Computed values

We ran MACE-MPA-0 (machine-learned potential) on a neutral O vacancy (site 1 of 2) in MgY2HfO6 [R3] (40-atom cell, from the pure elements) and found that its formation energy is 6.07 eV.
When the (11-20) surface of HfZrAsP [R3m] (3.7 Å film) is calculated with N12, the density of states within about 0.2 eV of the Fermi level is 0.677 states/eV per atom.
We ran GGA-PBEsol on a film with its surfaces parallel to the (110) planes of Nb4Mo (~10 Å thick ({310} of the parent cubic lattice), outermost Nb replaced by W) and found that its mean distance to the nearest neighbour is 2.666 Å, its height between the outermost atoms is 8.589 Å and its distance from a replaced site to the nearest atom of the rest of the film is 2.525 Å.
When CaLa3Te4 [P6_3/mmc, No. 194] is calculated with GGA-PBEsol, the formation energy is -1.57 eV/atom.
We ran r2SCAN+D3(BJ) on a neutral O vacancy (site 3 of 4) in SnGe3O8 [P2/m] (48-atom cell, from the pure elements) and found that its formation energy is 5.32 eV.
When an arsenic dopant on a germanium site in HfTi9Ge6 [P312, No. 149] (1 out of 12) is calculated with AM05 (remark: doubtful: it includes the strain energy of another functional's geometry), the substitution energy is -0.56 eV.
When Ca2Pd2CuGe3 [Pm, No. 6] is calculated with r²SCAN (remark: doubtful: a label or description may not fit the structure that was computed), the lattice constant a is 4.233 Å and the lattice constant b is 4.206 Å.
When MoW3Ru10Cu2 [Imm2, No. 44] is calculated with HSE, the calculated band gap is 0.00 eV.
We ran LDA on a selenium dopant on a tellurium site (3-fold site) in In2Te3 [Cm, No. 8] (1 out of 21) (remark: doubtful: it includes the strain energy of another functional's geometry) and found that its substitution energy is -0.28 eV.
We ran PET-OMat-S (machine-learned potential) on NbCu2 [Immm, No. 71] (remark: doubtful: it relaxed to a cell whose proportions differ from the given one's by over 8%) and found that its volume is 14.0 Å³/atom.
We ran HISS on Ag2Cu7Al3 [Imm2, No. 44] and found that its density of states within about 0.4 eV of the Fermi level is 0.217 states/eV per atom.
We ran r²SCAN on the (100) surface of Mn3Zn2Ga2 [C2/m, No. 12] (13.4 Å thick) and found that its magnetic moment is 1.38 μB/atom.
When a zirconium dopant on a hafnium site in Hf2Si [I4/mcm, No. 140] (1 out of 16) is calculated with r²SCAN, the lattice constant a is 6.563 Å, the lattice constant c is 5.178 Å, the mean distance from the doped site to its 15 nearest neighbours is 3.174 Å and the change in volume per atom is 0.303 %.
We ran HSE on the (110) surface of Ag2HgGeSe2Te2 [Fmm2] (12.3 Å film) (remark: doubtful: the cells may differ in a second way, such as a distortion that only some of them made, so their differences needn't come from the stated change) and found that its calculated smallest direct gap is 1.311 eV.
We ran r2SCAN+rVV10 on NiGaSi2O6 [R3, No. 146] and found that its magnetic moment is 0.11 μB/atom.
We ran r2SCAN+SOC on the (001) surface of ScGe3 [Cmcm, No. 63] (7.6 Å thick) and found that its work function is 4.38 eV.